Computed values

[r2SCAN] Hf0.233Ti0.767N (space group Fm-3m), random alloy: volume per atom = 10.1 Å³/atom